Relaxed structures from a DFT study of B on C's site at the Si core of the Lomer edge dislocation in SiC (F-43m)

They can include metastable forms and reference structures, such as a clean host or a free molecule. Learned potentials proposed many of the starting structures, and made any amorphous part.

The defect in the dipole's cell (BC279Si280, charge -1), relaxed in r2SCAN:
560
Lattice="15.3561 -15.482 -1.5404 15.3562 15.482 1.5401 0 0 12.3218" pbc="T T T"
Si 15.314 -13.82 0
C 13.913 -12.654 0
C 16.961 -12.73 0
Si 15.748 -9.397 0.002
Si 18.831 -9.445 0.006
Si 12.737 -9.32 0.001
Si 9.729 -9.208 0
C 14.275 -8.264 0
C 17.31 -8.304 0
C 20.42 -8.334 -0.013
C 8.187 -8.196 0
C 11.27 -8.208 0
Si 6.649 -5.162 0
Si 9.726 -5.161 0
Si 12.735 -5.071 0
Si 15.731 -4.988 0
Si 18.819 -4.949 0
Si 21.966 -4.884 0.001
Si 25.124 -4.88 0
C 8.188 -4.178 0
C 5.178 -4.06 0
C 11.197 -4.059 0
C 14.163 -3.906 0
C 17.213 -3.858 0
C 20.338 -3.79 0
C 26.751 -3.788 0
C 23.545 -3.691 0
Si 7.038 -1.04 -0.001
Si 9.339 -1.039 -0.001
Si 4.174 -0.679 -0.001
Si 12.197 -0.676 -0.001
Si 1.124 -0.585 -0.002
Si 15.248 -0.581 0
Si 18.353 -0.516 0
Si 28.734 -0.515 0
Si 21.55 -0.366 0
Si 25.538 -0.365 0
C 15.064 -14.908 1.54
Si 14.07 -11.564 1.54
Si 17.116 -11.63 1.54
C 18.725 -10.568 1.54
C 15.652 -10.492 1.54
C 12.673 -10.375 1.54
Si 8.188 -7.183 1.541
Si 11.273 -7.187 1.541
Si 14.287 -7.196 1.54
Si 17.326 -7.193 1.54
Si 20.434 -7.21 1.54
Si 23.547 -7.213 1.54
C 6.641 -6.177 1.541
C 9.734 -6.177 1.541
C 12.777 -6.118 1.541
C 15.786 -6.081 1.54
C 18.864 -6.071 1.54
C 21.989 -6.034 1.54
Si 8.188 -3.174 1.54
Si 5.251 -3.016 1.54
Si 11.124 -3.015 1.54
Si 14.039 -2.82 1.541
Si 17.094 -2.758 1.54
Si 20.255 -2.668 1.54
Si 26.834 -2.666 1.54
Si 23.545 -2.539 1.54
C 6.772 -2.05 1.54
C 9.603 -2.049 1.54
C 3.928 -1.761 1.54
C 12.445 -1.758 1.54
C 15.463 -1.669 1.54
C 18.558 -1.611 1.54
C 28.529 -1.611 1.54
C 21.77 -1.48 1.54
C 25.318 -1.48 1.54
Si 6.223 1.432 1.539
Si 10.13 1.434 1.533
Si 3.044 1.591 1.534
Si 13.323 1.6 1.54
Si 16.416 1.662 1.54
Si 19.438 1.757 1.54
Si 27.649 1.758 1.54
Si 22.254 2.084 1.54
Si 24.832 2.084 1.54
C 8.243 2.373 1.528
C 4.745 2.625 1.528
C 11.599 2.651 1.54
C 14.764 2.756 1.54
C 17.816 2.829 1.54
C 20.701 3.047 1.54
C 26.385 3.047 1.54
C 23.543 3.321 1.54
Si 9.753 5.945 1.546
Si 6.626 5.95 1.528
Si 12.905 6.04 1.542
Si 15.985 6.085 1.541
Si 18.994 6.162 1.541
Si 22.002 6.274 1.54
C 8.204 7.132 1.525
C 11.306 7.132 1.54
C 14.421 7.178 1.54
C 17.456 7.217 1.54
C 20.461 7.274 1.54
Si 18.997 10.41 1.54
Si 12.912 10.534 1.54
Si 16 10.493 1.54
C 14.518 11.622 1.54
C 17.567 11.575 1.54
Si 15.314 -13.82 3.081
C 13.913 -12.654 3.081
C 16.961 -12.73 3.081
Si 15.748 -9.397 3.079
Si 18.831 -9.445 3.075
Si 12.737 -9.32 3.08
Si 9.729 -9.208 3.081
C 14.274 -8.264 3.081
C 17.31 -8.304 3.081
C 20.42 -8.334 3.094
C 8.187 -8.196 3.081
C 11.27 -8.208 3.081
Si 6.649 -5.161 3.081
Si 9.726 -5.161 3.081
Si 12.734 -5.071 3.081
Si 15.731 -4.988 3.081
Si 18.819 -4.949 3.081
Si 21.966 -4.883 3.08
Si 25.124 -4.88 3.081
C 8.188 -4.178 3.081
C 5.178 -4.059 3.081
C 11.196 -4.059 3.081
C 14.163 -3.905 3.081
C 17.212 -3.858 3.081
C 20.338 -3.79 3.081
C 26.751 -3.788 3.081
C 23.545 -3.691 3.081
Si 7.037 -1.038 3.081
Si 9.337 -1.036 3.081
Si 4.174 -0.676 3.081
Si 12.193 -0.673 3.081
Si 1.126 -0.582 3.081
Si 15.246 -0.581 3.081
Si 18.353 -0.515 3.081
Si 28.734 -0.515 3.08
Si 21.55 -0.366 3.08
Si 25.538 -0.365 3.08
C 5.891 0.37 3.081
C 10.48 0.376 3.081
C 2.791 0.509 3.081
C 13.576 0.515 3.081
C 16.664 0.576 3.081
C 19.76 0.673 3.081
C 27.326 0.672 3.08
C 22.724 1.068 3.081
C 24.362 1.068 3.081
Si 8.22 3.549 3.081
Si 4.884 3.741 3.081
Si 11.477 3.765 3.081
Si 14.612 3.851 3.081
Si 17.659 3.917 3.081
Si 20.609 4.099 3.081
Si 26.477 4.099 3.08
Si 23.543 4.286 3.081
B 6.609 4.748 3.08
C 9.823 4.782 3.081
C 12.986 4.92 3.081
C 16.072 4.992 3.081
C 19.056 5.107 3.081
C 22.013 5.269 3.081
C 25.072 5.269 3.081
Si 11.298 8.278 3.081
Si 14.407 8.29 3.081
Si 17.445 8.286 3.081
Si 20.459 8.295 3.081
C 12.868 9.409 3.081
C 15.945 9.4 3.081
C 18.954 9.363 3.081
C 9.748 9.451 3.081
Si 14.636 12.724 3.081
Si 17.69 12.661 3.081
C 16.265 13.81 3.08
C 15.065 -14.908 4.621
Si 14.075 -11.565 4.62
Si 17.126 -11.633 4.618
C 18.76 -10.562 4.62
C 15.664 -10.49 4.621
C 12.677 -10.375 4.621
Si 8.188 -7.183 4.621
Si 11.273 -7.187 4.621
Si 14.287 -7.196 4.621
Si 17.326 -7.192 4.62
Si 20.43 -7.201 4.621
Si 23.551 -7.205 4.621
C 6.641 -6.177 4.621
C 9.734 -6.177 4.621
C 12.777 -6.118 4.621
C 15.786 -6.081 4.621
C 18.862 -6.067 4.625
C 21.989 -6.032 4.623
Si 8.188 -3.174 4.621
Si 5.251 -3.016 4.621
Si 11.124 -3.015 4.621
Si 14.039 -2.82 4.621
Si 17.094 -2.757 4.621
Si 20.255 -2.668 4.621
Si 26.834 -2.666 4.621
Si 23.545 -2.539 4.621
C 6.772 -2.05 4.621
C 9.603 -2.049 4.621
C 3.928 -1.761 4.621
C 12.445 -1.758 4.621
C 15.463 -1.669 4.621
C 18.558 -1.61 4.621
C 28.529 -1.611 4.621
C 21.77 -1.48 4.621
C 25.318 -1.479 4.621
Si 6.223 1.432 4.622
Si 10.13 1.434 4.628
Si 3.044 1.591 4.628
Si 13.323 1.6 4.621
Si 16.416 1.662 4.621
Si 19.438 1.758 4.621
Si 27.649 1.758 4.621
Si 22.254 2.084 4.621
Si 24.832 2.084 4.621
C 8.243 2.373 4.634
C 4.745 2.625 4.634
C 11.599 2.651 4.621
C 14.764 2.756 4.621
C 17.816 2.829 4.621
C 20.701 3.047 4.621
C 26.385 3.047 4.621
C 23.543 3.321 4.621
Si 9.753 5.945 4.615
Si 6.626 5.95 4.633
Si 12.905 6.04 4.62
Si 15.985 6.085 4.621
Si 18.994 6.162 4.621
Si 22.002 6.274 4.621
C 8.204 7.132 4.636
C 11.306 7.132 4.622
C 14.421 7.178 4.621
C 17.456 7.217 4.621
C 20.461 7.274 4.621
Si 18.997 10.411 4.621
Si 12.912 10.534 4.621
Si 16 10.494 4.621
C 14.518 11.623 4.621
C 17.567 11.575 4.621
Si 15.316 -13.82 6.161
C 13.916 -12.653 6.161
C 16.968 -12.726 6.161
Si 15.75 -9.398 6.16
Si 18.831 -9.444 6.159
Si 12.739 -9.32 6.161
Si 9.73 -9.208 6.161
C 20.432 -8.352 6.162
C 14.277 -8.265 6.161
C 17.314 -8.304 6.161
C 8.188 -8.196 6.161
C 11.271 -8.208 6.161
Si 6.649 -5.162 6.161
Si 9.726 -5.161 6.161
Si 12.735 -5.071 6.161
Si 15.731 -4.988 6.161
Si 18.818 -4.946 6.162
Si 21.966 -4.881 6.161
Si 25.125 -4.878 6.162
C 8.188 -4.178 6.161
C 5.178 -4.06 6.161
C 11.197 -4.059 6.161
C 14.163 -3.905 6.161
C 17.212 -3.857 6.162
C 20.338 -3.788 6.162
C 26.751 -3.787 6.162
C 23.545 -3.69 6.162
Si 7.038 -1.04 6.162
Si 9.339 -1.038 6.162
Si 4.174 -0.679 6.163
Si 12.196 -0.676 6.163
Si 1.124 -0.584 6.163
Si 15.247 -0.581 6.161
Si 18.353 -0.515 6.161
Si 28.734 -0.514 6.161
Si 21.55 -0.366 6.161
Si 25.538 -0.365 6.161
C 5.891 0.369 6.164
C 10.487 0.37 6.165
C 2.787 0.505 6.165
C 13.577 0.515 6.161
C 16.664 0.577 6.161
C 19.76 0.673 6.161
C 27.326 0.673 6.161
C 22.725 1.068 6.161
C 24.362 1.068 6.161
Si 8.19 3.571 6.156
Si 4.91 3.756 6.157
Si 11.465 3.76 6.158
Si 14.606 3.85 6.16
Si 17.657 3.917 6.161
Si 20.609 4.099 6.161
Si 26.479 4.099 6.161
Si 23.544 4.286 6.161
C 6.597 4.777 6.191
C 9.781 4.784 6.161
C 12.973 4.921 6.161
C 16.067 4.992 6.161
C 19.054 5.107 6.161
C 22.013 5.269 6.161
C 25.074 5.269 6.161
Si 11.297 8.279 6.16
Si 14.407 8.29 6.161
Si 17.444 8.286 6.161
Si 20.459 8.295 6.161
C 12.867 9.409 6.162
C 15.945 9.4 6.161
C 18.954 9.363 6.161
C 9.749 9.455 6.166
Si 14.636 12.724 6.161
Si 17.69 12.661 6.161
C 16.265 13.81 6.162
C 15.067 -14.907 7.701
Si 14.076 -11.564 7.701
Si 17.126 -11.633 7.701
C 18.76 -10.562 7.701
C 15.665 -10.49 7.701
C 12.678 -10.375 7.701
Si 8.188 -7.183 7.701
Si 11.273 -7.187 7.701
Si 14.288 -7.196 7.701
Si 17.327 -7.194 7.701
Si 20.435 -7.207 7.701
Si 23.544 -7.211 7.701
C 6.641 -6.178 7.701
C 9.735 -6.177 7.701
C 12.778 -6.119 7.701
C 15.788 -6.082 7.701
C 18.866 -6.073 7.701
C 21.989 -6.034 7.701
Si 8.188 -3.176 7.702
Si 5.251 -3.017 7.702
Si 11.125 -3.016 7.702
Si 14.04 -2.821 7.702
Si 17.093 -2.756 7.701
Si 20.255 -2.666 7.701
Si 26.835 -2.664 7.701
Si 23.545 -2.538 7.701
C 6.772 -2.052 7.702
C 9.603 -2.051 7.702
C 3.928 -1.763 7.703
C 12.446 -1.76 7.702
C 15.463 -1.668 7.701
C 18.558 -1.61 7.701
C 28.53 -1.61 7.701
C 21.771 -1.479 7.701
C 25.318 -1.479 7.701
Si 6.231 1.433 7.701
Si 10.139 1.433 7.701
Si 3.047 1.595 7.701
Si 13.325 1.598 7.701
Si 16.415 1.662 7.701
Si 19.438 1.758 7.701
Si 27.65 1.758 7.701
Si 22.255 2.085 7.701
Si 24.833 2.085 7.701
C 8.192 2.404 7.703
C 4.776 2.65 7.703
C 11.595 2.654 7.701
C 14.762 2.757 7.701
C 17.815 2.829 7.701
C 20.701 3.047 7.701
C 26.386 3.047 7.701
C 23.544 3.322 7.701
Si 6.622 5.935 7.705
Si 9.75 5.944 7.699
Si 12.901 6.039 7.701
Si 15.983 6.085 7.701
Si 18.993 6.162 7.701
Si 22.002 6.274 7.701
C 8.188 7.111 7.703
C 11.3 7.13 7.701
C 14.418 7.177 7.701
C 17.455 7.217 7.701
C 20.461 7.274 7.701
Si 18.996 10.41 7.701
Si 12.912 10.534 7.702
Si 16 10.493 7.701
C 14.517 11.622 7.702
C 17.567 11.574 7.702
Si 15.316 -13.82 9.242
C 13.916 -12.653 9.241
C 16.968 -12.726 9.242
Si 15.75 -9.398 9.242
Si 18.831 -9.444 9.244
Si 12.739 -9.32 9.242
Si 9.73 -9.208 9.242
C 20.432 -8.353 9.24
C 14.277 -8.265 9.242
C 17.314 -8.304 9.242
C 8.188 -8.196 9.242
C 11.271 -8.208 9.242
Si 6.649 -5.162 9.242
Si 9.727 -5.162 9.242
Si 12.735 -5.072 9.241
Si 15.731 -4.989 9.241
Si 18.818 -4.947 9.24
Si 21.966 -4.881 9.242
Si 25.125 -4.878 9.24
C 8.188 -4.18 9.242
C 5.178 -4.061 9.242
C 11.197 -4.06 9.241
C 14.164 -3.906 9.241
C 17.212 -3.857 9.24
C 20.338 -3.788 9.241
C 26.751 -3.788 9.24
C 23.545 -3.69 9.241
Si 7.037 -1.04 9.242
Si 9.338 -1.04 9.242
Si 4.176 -0.679 9.242
Si 12.197 -0.677 9.242
Si 1.126 -0.584 9.242
Si 15.247 -0.581 9.242
Si 18.353 -0.515 9.242
Si 28.735 -0.515 9.241
Si 21.55 -0.365 9.242
Si 25.539 -0.365 9.241
C 5.894 0.372 9.242
C 10.48 0.374 9.242
C 2.796 0.511 9.242
C 13.576 0.515 9.242
C 16.663 0.577 9.242
C 19.76 0.673 9.242
C 27.327 0.673 9.241
C 22.725 1.068 9.242
C 24.362 1.068 9.242
Si 8.185 3.574 9.242
Si 4.909 3.758 9.242
Si 11.464 3.761 9.242
Si 14.606 3.85 9.242
Si 17.656 3.918 9.241
Si 20.609 4.099 9.242
Si 26.48 4.099 9.241
Si 23.544 4.287 9.242
C 6.596 4.781 9.242
C 9.779 4.783 9.242
C 12.971 4.921 9.242
C 16.067 4.992 9.242
C 19.054 5.107 9.242
C 22.013 5.269 9.241
C 25.074 5.269 9.241
Si 11.295 8.278 9.241
Si 14.405 8.289 9.242
Si 17.444 8.286 9.241
Si 20.459 8.295 9.241
C 9.744 9.449 9.242
C 12.865 9.408 9.242
C 15.944 9.399 9.241
C 18.954 9.363 9.241
Si 14.636 12.724 9.242
Si 17.69 12.66 9.242
C 16.265 13.809 9.243
C 15.064 -14.908 10.781
Si 14.075 -11.565 10.782
Si 17.126 -11.633 10.784
C 18.76 -10.562 10.782
C 15.664 -10.49 10.782
C 12.677 -10.375 10.782
Si 8.188 -7.183 10.782
Si 11.273 -7.187 10.782
Si 14.288 -7.196 10.782
Si 17.326 -7.193 10.783
Si 20.43 -7.202 10.782
Si 23.551 -7.205 10.781
C 6.641 -6.178 10.782
C 9.735 -6.177 10.782
C 12.777 -6.118 10.782
C 15.786 -6.081 10.781
C 18.862 -6.067 10.777
C 21.989 -6.032 10.779
Si 8.188 -3.176 10.781
Si 5.251 -3.017 10.782
Si 11.125 -3.016 10.782
Si 14.04 -2.821 10.781
Si 17.094 -2.758 10.782
Si 20.255 -2.668 10.782
Si 26.834 -2.666 10.781
Si 23.545 -2.539 10.782
C 6.772 -2.052 10.781
C 9.603 -2.051 10.781
C 3.928 -1.763 10.781
C 12.446 -1.76 10.781
C 15.463 -1.669 10.782
C 18.558 -1.61 10.782
C 28.529 -1.611 10.781
C 21.771 -1.479 10.782
C 25.318 -1.479 10.781
Si 6.231 1.433 10.782
Si 10.139 1.433 10.782
Si 3.047 1.595 10.782
Si 13.325 1.598 10.782
Si 16.415 1.662 10.782
Si 19.438 1.758 10.782
Si 27.65 1.758 10.782
Si 22.255 2.085 10.782
Si 24.833 2.085 10.782
C 8.192 2.404 10.78
C 4.776 2.65 10.78
C 11.595 2.654 10.782
C 14.762 2.757 10.782
C 17.815 2.829 10.782
C 20.701 3.047 10.782
C 26.386 3.047 10.782
C 23.544 3.322 10.782
Si 6.622 5.935 10.779
Si 9.751 5.944 10.784
Si 12.901 6.039 10.783
Si 15.983 6.085 10.782
Si 18.993 6.162 10.782
Si 22.002 6.274 10.782
C 8.188 7.111 10.78
C 11.3 7.13 10.782
C 14.418 7.177 10.782
C 17.455 7.217 10.782
C 20.461 7.274 10.782
Si 18.996 10.41 10.782
Si 12.912 10.534 10.782
Si 15.999 10.493 10.782
C 14.517 11.621 10.782
C 17.567 11.573 10.782
C 5.892 0.369 12.319
C 10.487 0.37 12.319
C 2.787 0.504 12.318
C 13.578 0.514 12.322
C 16.664 0.576 12.322
C 19.76 0.673 12.322
C 27.326 0.672 12.322
C 22.725 1.068 12.322
C 24.362 1.068 12.322
Si 8.19 3.571 12.327
Si 4.91 3.756 12.326
Si 11.465 3.76 12.325
Si 14.606 3.85 12.323
Si 17.657 3.917 12.322
Si 20.609 4.099 12.322
Si 26.479 4.099 12.322
Si 23.544 4.287 12.322
C 6.597 4.777 12.293
C 9.782 4.784 12.322
C 12.973 4.921 12.322
C 16.067 4.992 12.322
C 19.054 5.107 12.322
C 22.013 5.269 12.322
C 25.074 5.269 12.322
Si 11.297 8.279 12.323
Si 14.406 8.289 12.322
Si 17.444 8.286 12.322
Si 20.459 8.295 12.322
C 12.867 9.409 12.322
C 15.945 9.399 12.322
C 18.954 9.363 12.322
C 9.749 9.455 12.317
Si 14.636 12.723 12.321
Si 17.69 12.66 12.321
C 16.265 13.809 12.321
